DFT results

a-InGaZnO (In:Ga:Zn = 1:1:2), Zn atom (bonded to 4 O; 3.78 Å from the defect) at an O vacancy holding one H (charge -1; as H on metal; the missing O was bonded to 1 In, 1 Ga and 2 Zn; nearest metals In at 1.7 Å, In at 2.1 Å, Zn at 2.2 Å, Ga at 2.7 Å and Zn at 3.2 Å)
functional: LAK on r²SCAN geometries
remark: such values missed their lab check; a learned potential made the glass; metals trap two of the electrons, and in HSE06 such forms are almost never as stable as charge +1; includes a lasting rearrangement of the glass
⁶⁷Zn NMR quadrupolar coupling parameter C_Q: -24.5 MHz

InGaZnO4 quenched into the amorphous state at 270 K ps⁻¹, Zn atom (bonded to 5 O at 1.92 to 2.24 Å), defect-free, quenched sample 3
functional: HSE06 on r²SCAN geometries
remark: such values missed their lab check; a learned potential made the glass
⁶⁷Zn NMR quadrupolar coupling parameter C_Q: -26.9 MHz

a-InGaZnO (In:Ga:Zn = 5:1:6), Zn atom (bonded to 5 O; 2.79 Å from the defect) at interstitial H (charge +1; as a hydroxyl; nearest metals Zn at 2.6 Å, Zn at 2.6 Å, In at 2.6 Å, Zn at 2.8 Å and Zn at 2.8 Å)
functional: r²SCAN
remark: such values missed their lab check; a learned potential made the glass; includes a lasting rearrangement of the glass
⁶⁷Zn NMR quadrupolar coupling parameter C_Q: -17.3 MHz
EFG asymmetry parameter η: 0.74

amorphous In-Zn oxide (In:Zn = 1:3), Zn atom (bonded to 4 O; 2.85 Å from the defect) at interstitial H (charge -1; as H on metal; nearest metals Zn at 1.6 Å, Zn at 1.9 Å, In at 2.7 Å, Zn at 2.9 Å and Zn at 2.9 Å)
functional: r²SCAN
remark: such values missed their lab check; a learned potential made the glass; usually not the lowest form at this charge; includes a lasting rearrangement of the glass
⁶⁷Zn NMR quadrupolar coupling parameter C_Q: 24.7 MHz
EFG asymmetry parameter η: 0.46

In-Zn-O in the amorphous phase (In:Zn at. ratio 1:1), Zn atom (bonded to 4 O at 1.93 to 2.01 Å), defect-free, quenched sample 3
functional: LAK on r²SCAN geometries
remark: such values missed their lab check; a learned potential made the glass
⁶⁷Zn NMR quadrupolar coupling parameter C_Q: -17.3 MHz

a-InGaZnO (In:Ga:Zn = 1:2:1), Zn atom (bonded to 4 O; to 5 O without the defect; 2.34 Å from the defect) at an O vacancy holding two H (charge +2; as one H on metal and a hydroxyl; the missing O was bonded to 1 In, 2 Ga and 1 Zn; nearest metals Ga at 1.7 Å, Ga at 2.2 Å, In at 2.4 Å, Zn at 2.5 Å and Zn at 3.6 Å)
functional: r²SCAN
remark: such values missed their lab check; a learned potential made the glass
⁶⁷Zn NMR quadrupolar coupling parameter C_Q: 25.0 MHz
EFG asymmetry parameter η: 0.79

a-InGaZnO (In:Ga:Zn = 3:1:2), Zn atom (bonded to 4 O; 3.75 Å from the defect) at an O vacancy (charge 0; the missing O was bonded to 3 In; nearest metals In at 1.3 Å, In at 1.9 Å, In at 2.6 Å, In at 3.6 Å and Zn at 3.8 Å)
functional: HSE06 on r²SCAN geometries
remark: such values missed their lab check; a learned potential made the glass
⁶⁷Zn NMR quadrupolar coupling parameter C_Q: -29.1 MHz

a-InGaZnO (In:Ga:Zn = 1:3:2), Zn atom (bonded to 4 O; 2.86 Å from the defect) at an O vacancy holding two H (charge +2; as one H on metal and a hydroxyl; the missing O was bonded to 2 Ga and 1 Zn; nearest metals Ga at 1.9 Å, Ga at 2.0 Å, Zn at 2.9 Å, Ga at 3.3 Å and Ga at 3.3 Å)
functional: r²SCAN
remark: such values missed their lab check; a learned potential made the glass
⁶⁷Zn NMR quadrupolar coupling parameter C_Q: 34.0 MHz
EFG asymmetry parameter η: 0.63

a-InGaZnO (In:Ga:Zn = 2:1:2), Zn atom (bonded to 4 O; 3.58 Å from the defect) at an O vacancy holding one H (charge +1; as H on metal; the missing O was bonded to 3 In and 1 Zn; nearest metals Zn at 1.8 Å, In at 2.2 Å, In at 2.4 Å, In at 2.6 Å and In at 3.2 Å)
functional: HSE06 on r²SCAN geometries
remark: such values missed their lab check; a learned potential made the glass
⁶⁷Zn NMR quadrupolar coupling parameter C_Q: -27.5 MHz

amorphous Ga-Zn oxide (Ga:Zn = 1:5), Zn atom (bonded to 4 O; 3.34 Å from the defect) at an O vacancy holding one H (charge -1; as H on metal; the missing O was bonded to 4 Zn; nearest metals Zn at 1.4 Å, Zn at 1.6 Å, Zn at 1.8 Å, Zn at 2.2 Å and Zn at 3.6 Å)
functional: HSE06 on r²SCAN geometries
remark: such values missed their lab check; a learned potential made the glass; metals trap two of the electrons, and in HSE06 such forms are almost never as stable as charge +1
⁶⁷Zn NMR quadrupolar coupling parameter C_Q: 17.3 MHz

amorphous In-Ga-Zn oxide (In:Ga:Zn = 1:3:6), Zn atom (bonded to 4 O at 1.92 to 2.05 Å), defect-free, quenched sample 2
functional: r²SCAN
remark: such values missed their lab check; a learned potential made the glass
⁶⁷Zn NMR quadrupolar coupling parameter C_Q: 16.8 MHz
EFG asymmetry parameter η: 0.87

In-Zn-O in the amorphous phase (In:Zn at. ratio 5:1), Zn atom (bonded to 4 O at 1.91 to 2.03 Å), defect-free, quenched sample 1
functional: HSE06 on r²SCAN geometries
remark: such values missed their lab check; a learned potential made the glass
⁶⁷Zn NMR quadrupolar coupling parameter C_Q: 19.9 MHz

a-InGaZnO (In:Ga:Zn = 1:1:4), Zn atom (bonded to 4 O at 1.91 to 2.23 Å), defect-free, quenched sample 4
functional: LAK on r²SCAN geometries
remark: such values missed their lab check; a learned potential made the glass
⁶⁷Zn NMR quadrupolar coupling parameter C_Q: 30.5 MHz

In-Zn-O in the amorphous phase (In:Zn at. ratio 1:2), Zn atom (bonded to 5 O; to 4 O without the defect; 3.31 Å from the defect) at an O vacancy (charge +2; the missing O was bonded to 1 In and 3 Zn; nearest metals Zn at 2.0 Å, Zn at 2.2 Å, In at 2.4 Å, Zn at 2.7 Å and Zn at 3.3 Å)
functional: r²SCAN
remark: such values missed their lab check; a learned potential made the glass; includes a lasting rearrangement of the glass
⁶⁷Zn NMR quadrupolar coupling parameter C_Q: 19.9 MHz
EFG asymmetry parameter η: 0.61

a-InGaZnO (In:Ga:Zn = 5:1:3), Zn atom (bonded to 5 O; 3.91 Å from the defect) at an O vacancy holding one H (charge +1; as H on metal; the missing O was bonded to 2 In and 2 Zn; nearest metals Zn at 1.7 Å, In at 2.5 Å, In at 2.7 Å, Zn at 2.8 Å and Ga at 3.1 Å)
functional: r²SCAN
remark: such values missed their lab check; a learned potential made the glass; includes a lasting rearrangement of the glass
⁶⁷Zn NMR quadrupolar coupling parameter C_Q: -16.6 MHz
EFG asymmetry parameter η: 0.47

a-InGaZnO (In:Ga:Zn = 3:1:1), Zn atom (bonded to 4 O; 3.14 Å from the defect) at interstitial H (charge -1; as a hydroxyl; nearest metals In at 2.7 Å, In at 2.8 Å, In at 2.9 Å, Ga at 2.9 Å and Zn at 3.1 Å)
functional: r²SCAN
remark: such values missed their lab check; a learned potential made the glass; it may ionize in a larger cell; metals trap two of the electrons, and in HSE06 such forms are almost never as stable as charge +1; includes a lasting rearrangement of the glass
⁶⁷Zn NMR quadrupolar coupling parameter C_Q: 31.0 MHz
EFG asymmetry parameter η: 0.83

a-InGaZnO (In:Ga:Zn = 4:2:3), Zn atom (bonded to 4 O at 1.89 to 2.12 Å), defect-free, quenched sample 3
functional: LAK on r²SCAN geometries
remark: such values missed their lab check; a learned potential made the glass
⁶⁷Zn NMR quadrupolar coupling parameter C_Q: -27.0 MHz

a-InGaZnO (In:Ga:Zn = 2:1:1), Zn atom (bonded to 4 O; 3.74 Å from the defect) at an O vacancy holding one H (charge -1; as H on metal; the missing O was bonded to 1 Ga and 2 Zn; nearest metals Zn at 1.6 Å, Ga at 1.6 Å, Zn at 2.2 Å, Zn at 2.6 Å and In at 3.3 Å)
functional: r²SCAN
remark: such values missed their lab check; a learned potential made the glass; the structure isn't a minimum in HSE06; it may ionize in a larger cell; metals trap two of the electrons, and in HSE06 such forms are almost never as stable as charge +1
⁶⁷Zn NMR quadrupolar coupling parameter C_Q: 21.1 MHz
EFG asymmetry parameter η: 0.89

Ga-Zn-O in the amorphous phase (Ga:Zn at. ratio 1:2), Zn atom (bonded to 6 O; to 5 O without the defect; 3.70 Å from the defect) at interstitial H (charge -1; as H on metal; nearest metals Zn at 1.6 Å, Zn at 1.8 Å, Zn at 2.8 Å, Zn at 3.2 Å and Ga at 3.3 Å)
functional: r²SCAN
remark: such values missed their lab check; a learned potential made the glass; usually not the lowest form at this charge; includes a lasting rearrangement of the glass; the sign means little, as η is near 1
⁶⁷Zn NMR quadrupolar coupling parameter C_Q: 13.2 MHz
EFG asymmetry parameter η: 0.93

amorphous In-Ga-Zn oxide (In:Ga:Zn = 3:2:1), Zn atom (bonded to 4 O; 3.24 Å from the defect) at interstitial H (charge +1; as a hydroxyl; nearest metals In at 2.6 Å, Ga at 2.6 Å, In at 2.8 Å, In at 3.1 Å and In at 3.1 Å)
functional: r²SCAN
remark: such values missed their lab check; a learned potential made the glass; includes a lasting rearrangement of the glass
⁶⁷Zn NMR quadrupolar coupling parameter C_Q: 18.0 MHz
EFG asymmetry parameter η: 0.56

Ga-Zn-O in the amorphous phase (Ga:Zn at. ratio 1:1), Zn atom (bonded to 4 O; 2.92 Å from the defect) at an O vacancy holding one H (charge -1; as H on metal; the missing O was bonded to 2 Ga and 2 Zn; nearest metals Ga at 1.3 Å, Zn at 1.8 Å, Zn at 2.1 Å, Zn at 3.2 Å and Zn at 3.4 Å)
functional: LAK on r²SCAN geometries
remark: such values missed their lab check; a learned potential made the glass; metals trap two of the electrons, and in HSE06 such forms are almost never as stable as charge +1
⁶⁷Zn NMR quadrupolar coupling parameter C_Q: -29.5 MHz